When intergranular diffusion of Pd along the Σ5 (210)[001] symmetrical tilt boundary in fcc Ir is calculated with RPBE (remark: the same calculation in r2SCAN missed its lab check), the migration energy of the Pd–vacancy pair on Ir sites along [001] is 1.67 eV, the migration energy of the Pd–vacancy pair on Ir sites along [1$\bar{2}$0] is 1.82 eV, the Pd interstitial(cy) migration barrier along [001] is 1.61 eV and the Pd interstitial(cy) migration barrier along [1$\bar{2}$0] is 2.04 eV.
We ran G0W0@ωB97X-D3(BJ)//ωB97X-D3(BJ) on gaseous CH2FCHF2 (name: 1,1,2-trifluoroethane) (remark: not checked against measurements) and found that its BE of occupied level 11 (levels counted from the highest, degeneracies grouped) is 22.5 eV, its BE of occupied level 12 (levels counted from the highest, degeneracies grouped) is 25.7 eV, its BE of occupied level 13 (levels counted from the highest, degeneracies grouped) is 38.0 eV and its BE of occupied level 14 (levels counted from the highest, degeneracies grouped) is 39.7 eV.
When a Fe dopant on a Hf site in ordered Hf$_{0.5}$Zr$_{0.5}$O$_2$ (Pc) (μ$_{tot}$(q = +1) = 5 μB, μ$_{tot}$(q = 0) = 6 μB) is calculated with DD-r2SCAN (remark: the same atoms are lower as another defect; the spin is unsure; the host itself traps this carrier about as well), the (+/0) defect level above the top of the valence band is 0.85 eV and the (+/0) defect level below the bottom of the conduction band is 5.48 eV.
We ran HSE06 on r2SCAN geometries on an O atom (bonded to 2 In and 1 Ga; 3.30 Å from the defect) at an O vacancy with one H 2.1 Å away (charge -1; as H on metal; the missing O was bonded to 3 Ga; the metals nearest to the vacant site are Ga at 1.7 Å, In at 1.7 Å, Ga at 2.7 Å, Ga at 3.3 Å and Ga at 3.4 Å) in amorphous indium gallium oxide with an atomic In:Ga ratio of 1:1 (remark: such values missed their lab check; a learned potential made the glass; metals trap two of the electrons, and in HSE06 such forms are almost never as stable as charge +1; includes a lasting rearrangement of the glass) and found that its ¹⁷O C_Q is 4.75 MHz.
We ran TASK on r2SCAN geometries on MgZnO$_2$:Cl (space group Pmc2₁) with Cl substituting 6.25% of O, [Cl_O] = 2.6×10²¹ cm⁻³ (ordered alloy, periodic array of neutral dopants, site beside 2 Mg and 2 Zn, at the undoped r2SCAN lattice, site symmetry m, no spin-orbit coupling) (remark: not checked against measurements; another form is close in energy, and other methods may prefer it) and found that its free electrons per dopant is 1.
We ran r2SCAN+rVV10//rev-vdW-DF2 on AlH(N(CH3)2) adsorbed on Al/Cu-terminated θ-CuAl2(101) (remark: the same calculation in rev-vdW-DF2 missed its lab check) and found that its ΔE$_{form}$ (ref. Al(s), CH$_4$(g), NH$_3$(g), H$_2$(g)) is 0.71 eV.
When the band of the Zr-O stretch of O bonded to two Hf and Zr (mixed with the skeletal bend at Hf bonded to Cl and six O; one mode per cell) at the reacting site after the step O-H* + ZrCl4 → O-ZrCl3* + HCl on hydroxylated monoclinic HfO$_2$($\bar{1}$11) with terminal and bridging OH densities of 2.3 and 2.3 nm⁻² respectively (supercell cross-section 1.3 nm²) is calculated with GGA-PBEsol (remark: the product may have lower forms), the average bond length for the stretching mode is 1.995 Å.
We ran rev-vdW-DF2 on SiCl on Ti$_5$Si$_3$(0001) with mixed Si/Ti termination (cell cross-section 1.44 nm^2) (remark: at best metastable in rev-vdW-DF2; lies above a mixture of thinner and denser layers in rev-vdW-DF2; the program warned about an electronic state) and found that its surface work function at 6.3 adsorbates/nm² is 5.22 eV and its average net Bader charge on each adsorbate at 6.3 nm^-2 is -0.41 e.
We ran PBE0-D3(BJ)//ωB97X-D3(BJ) on the gas-phase dissociation GaMe3(thf) → GaMe2(thf) + CH3 (thf: tetrahydrofuran) (remark: not checked against measurements) and found that its bond dissociation energy D_0 is 3.27 eV.
When gaseous ZrPh(OMe)3 (name: trimethoxo(phenyl)zirconium) is calculated with binary-encounter-Bethe (BEB) theory on Hartree-Fock orbitals with an ωB97M-V threshold (remark: not checked against measurements), the total electron impact ionisation cross-section at 70 eV is 29.3 Å², the total electron impact ionisation cross-section at 100 eV is 29.0 Å², the total electron impact ionisation cross-section at 200 eV is 23.5 Å², the total electron impact ionisation cross-section at 500 eV is 14.0 Å² and the total electron impact ionisation cross-section at 1000 eV is 8.57 Å².
We ran r2SCAN+rVV10 on the reaction C2H5* + H* → C2H6(g) (recombinative desorption) at two bonded surface atoms (Ga-C2H5 and P-H) on otherwise adsorbate-free GaP(110) (slab area 1.25 nm² per cell) (remark: this method missed its lab check on barriers; a higher saddle may lie on the way) and found that its E$_a$ is 1.73 eV and its reverse barrier height measured from the adsorbed product state is 1.84 eV.
When antipolar orthorhombic (Pbca) ZrO$_2$ co-doped with 6.25 cat.% Zn and 6.25 cat.% Mo (zero stress, one Zr$_{28}$Zn$_2$Mo$_2$O$_{64}$ special quasirandom structure (SQS)) is calculated with r2SCAN+rVV10, the crystal volume per cation-sublattice site is 33.25 Å3.
We ran rev-vdW-DF2 on CHOH on the (111) face of rhodium precovered by N,N′-dimethylacetamidinate at 2.5 per nm² (1.57 nm² cell, Me-amd: N,N'-dimethylacetamidinate) and found that its net Bader charge of the adsorbate is -0.20 e, its work function change upon adsorption, ΔΦ is 0.08 eV and its highest harmonic vibrational frequency of the adsorbate is 3256 cm^-1.
When N on O's site next to N on O's site in hexagonal La2O3 (P-3m1) (charge -1, spin 1/2, on the O site with 6 La at a mean 2.73 Å and the O site with 4 La at a mean 2.39 Å, about Cs symmetry, nucleus: La with 6 O at 2.37 to 2.76 Å and 1 N at 2.75 Å, 2.75 Å from the atom with the most spin) is calculated with HSE06 hybrid DFT (remark: this charge is never the stable one; the isotropic part lacks core polarization), the smallest-magnitude principal value of the ¹³⁹La hyperfine tensor is -16.4 MHz, the middle eigenvalue of the ¹³⁹La hyperfine interaction tensor (ordered by absolute value) is -20.1 MHz and the ¹³⁹La A-tensor principal component (largest in magnitude) is -24.9 MHz.
We ran DD-r2SCAN on the Sb-vacancy pair ($\mathrm{Sb_{Ge}}$–$\mathrm{V_{O}}$) in rutile germanium dioxide (most favourable atomic arrangement for each defect charge) (remark: the pair may not be bound; not checked against measurements) and found that its (3+/+) defect level above the top of the valence band is 1.81 eV, its dε(+3/+1)/dP, referenced to the VBM is -11 meV/GPa and its d(E$_C$ − E$_T$)/dp, +3/+1 level is 63 meV/GPa.
We ran RPBE//rev-vdW-DF2 on the reaction WOF4* → WOF3* + F* on Si-terminated tetragonal WSi2(112) precovered with 12.1 O per nm² (1.24 nm² cell) (remark: this method puts whole depositions too far uphill; the surface itself rearranges; an adsorbed state may be short-lived; it may split as it lands; the layer rearranges into a higher form than its reference, and a lower one may exist; may include a further rebuilding of the surface) and found that its reaction energy with each species adsorbed separately is -0.29 eV.